Calculated properties

Mg1 O6 Zn5 (R3), neutral Zn-site vacancy (VZn) (site 3 of 3), 24-atom cell, from the pure elements; PW91 (remark: doubtful: it includes the strain energy of another functional's geometry); formation energy E<sub>f</sub> 5.59 eV
Hf<sub>3</sub>N<sub>4</sub> (hafnium(IV) nitride) (I-43d), neutral Hf-site vacancy (VHf), 28-atom cell, N-rich; DFT-PBEsol; formation energy E<sub>f</sub> 8.53 eV
Co1 Ir1 (R-3m), neutral Co-on-Ir antisite defect (CoIr), under -1.5% of biaxial strain in the (0001) plane ({111} on the underlying cubic axes), 32-atom cell, Ir-rich; DFT-PBE (remark: not the ground state); formation energy E<sub>f</sub> -0.26 eV
cubic silver phosphate, neutral H in an interstitial position (H<sub>i</sub>), 32-atom cell, from the pure elements; SevenNet-l3i5 (machine-learned potential); formation energy E<sub>f</sub> 1.03 eV
Al3InN4 (P-43m), neutral N vacancy, 32-atom cell, from the pure elements; DFT-PBE; formation energy E<sub>f</sub> 4.01 eV
Cu3 Se2 (Cm), neutral Cu-site vacancy (VCu) (7-fold site), 30-atom cell, Cu-rich; MACE-MPA-0 (machine-learned potential); formation energy E<sub>f</sub> 0.46 eV
Cd3ZnTe4 (P3m1), neutral Zn vacancy, 32-atom cell, from the pure elements; RPBE (remark: doubtful: it includes the strain energy of another functional's geometry); formation energy E<sub>f</sub> 2.20 eV
O6 Te1 Y2 (R-3), neutral interstitial Te (Te<sub>i</sub>), 36-atom cell, from the pure elements; DFT-PBE (remark: doubtful: it includes the strain energy of another functional's geometry); formation energy E<sub>f</sub> 2.43 eV
B1 niobium carbide, neutral C-site vacancy (VC), 54-atom cell, Nb-rich; DFT-PBEsol; formation energy E<sub>f</sub> -1.20 eV
Ag4 In2 Sb1 Sn1 (Pmm2), neutral Ag-on-Sn antisite defect (AgSn), 32-atom cell, from the pure elements; MACE-MPA-0 (machine-learned potential); formation energy E<sub>f</sub> -0.04 eV
Ge2 Mg1 O6 Zn1 (R3), neutral Ge-site vacancy (VGe) (site 1 of 2), 40-atom cell, from the pure elements; DFT-PBEsol; formation energy E<sub>f</sub> 10.63 eV
CuPt-ordered Ga<sub>2</sub>PAs (R3m), neutral As-site vacancy (VAs), 28-atom cell, from the pure elements; DFT-PBE; formation energy E<sub>f</sub> 3.03 eV
Mo3 Se8 W1 (P-6m2), neutral Se-site vacancy (VSe) (site 3 of 4), 36-atom cell, from the pure elements; MACE-MPA-0 (machine-learned potential) (remark: doubtful: it includes the strain energy of another functional's geometry); formation energy E<sub>f</sub> 2.19 eV
cubic diamond (carbon), neutral H in an interstitial position (H<sub>i</sub>), 54-atom cell, from the pure elements; MACE-MPA-0 (machine-learned potential); formation energy E<sub>f</sub> 3.52 eV
BeSO<sub>4</sub> (beryllium sulfate) (I-4), neutral O-site vacancy (VO), 30-atom cell, from the pure elements; DFT-PBE; formation energy E<sub>f</sub> 3.01 eV
K2 Nb1 O6 Sb1 (Pm), neutral O-site vacancy (VO) (site 5 of 5), 30-atom cell, from the pure elements; SevenNet-0 (machine-learned potential); formation energy E<sub>f</sub> 2.61 eV